First-principles data

Calculations on Na2TiCl4 (Pbam, No. 55) with r²SCAN+U yield a magnetic moment of 0.00 μB/atom.

With r²SCAN+U, we obtain for CuCr2O7 (Cmcm) a volume of 15.6 Å³/atom.

Calculations on KVN2 (P4/nmm, No. 129) with r²SCAN+rVV10 yield a density of 3.43 g/cm³, an energy above competing phases of 31 meV/atom, a cohesive energy of 4.82 eV/atom and a states at Fermi level of 0.02 per eV per atom.

With r²SCAN, we obtain for MgCrSi2 (P4/mmm, No. 123) a largest atomic moment of 2.59 μB, a magnetisation of 0.00 T, a size of the spin polarisation at Fermi level of 0.0 % and a lead of parallel spins over the best other order of -39 meV per magnetic atom.

With PBE, we obtain for U4Ru7Ge6 (Im-3m, No. 229) a volume of 16.9 Å³/atom.

Calculations on Lu2TaC2 (P-3m1, No. 164) with r²SCAN+rVV10 yield a formation energy of -0.68 eV/atom.

Calculations on zircon-type NbBO4 with r²SCAN yield a shear modulus of 157.9 GPa and a Young's modulus of 399 GPa.

Calculations on RbPaN2 (Imma, No. 74) (nonmagnetic calculation) with r²SCAN yield a formation energy of -1.18 eV/atom.

Calculations on NiRe2O6 (P42/mnm, No. 136) with r²SCAN yield a volume of 10.3 Å³/atom.

Calculations on LiEuF3 (Pm-3m, No. 221) with r²SCAN yield a shear modulus of 56.1 GPa and a Young's modulus of 139 GPa.

Calculations on K2CoFeO4 (Pc, No. 7) with r²SCAN+U yield a largest atomic moment of 3.65 μB, a magnetisation of 0.09 T and a lead of parallel spins over the best other order of -304 meV per magnetic atom.

With r²SCAN+rVV10 with independent particles and HSE06's gap, where absorption reaches 1 per μm, we obtain for Tl2AgGaF6 (R-3, No. 148) (gap: HSE06, wavelength: 589, thickness: 500) a photon energy at which absorption reaches 1 per μm of 5.37 eV.